MoTcRh2 in P-6m2 was studied in r²SCAN, where its density ρ equals 11.69 g/cm3, its atomization energy per atom equals 5.80 eV per atom and its DOS at EF equals 0.878 per eV per atom. Within r²SCAN, the Ca-Pt-Al compound Ca2Pt2Al in Immm is found to have a density ρ of 7.78 g/cm3, a formation energy ΔEcp relative to the most competing phases of 18 meV atom⁻¹, an atomization energy per atom of 4.89 eV per atom and a DOS at EF of 0.38 per eV per atom. ScGa3O6 (scandium gallium oxide) in R3 was studied in r²SCAN, where its density ρ equals 5.73 g/cm3, its formation energy ΔEcp relative to the most competing phases equals 48 meV atom⁻¹ and its atomization energy per atom equals 5.44 eV per atom. Ba(BF4)F in P3 was studied in r2SCAN+rVV10, where its density ρ equals 4.29 g/cm3, its formation energy ΔEcp relative to the most competing phases equals 47 meV atom⁻¹ and its atomization energy per atom equals 5.50 eV per atom. Nb3TeCl7 in P-3m1 was studied in r2SCAN+rVV10, where its density ρ equals 4.18 g/cm3, its formation energy ΔEcp relative to the most competing phases equals -39 meV atom⁻¹ and its atomization energy per atom equals 4.46 eV per atom. As measured, K2ZrO3 (Pnma) has a density of 3.3 g/cm³ (single crystal, X-ray density, X-ray diffraction). Within r²SCAN, K2ZrO3 (potassium zirconium oxide) in C2/m is found to have a density ρ of 3.89 g/cm3, a formation energy ΔEcp relative to the most competing phases of -28 meV atom⁻¹ and an atomization energy per atom of 5.34 eV per atom. Within r2SCAN+rVV10, Ba2AgF7 (barium silver fluoride) in C2/m is found to have a density ρ of 5.24 g/cm3 and an atomization energy per atom of 4.42 eV per atom. Within r²SCAN, HoRu2Si2 (holmium ruthenium silicide) in I4/mmm is found to have a density ρ of 8.58 g/cm3, a formation energy ΔEcp relative to the most competing phases of -169 meV atom⁻¹ and a DOS at EF of 0.43 per eV per atom.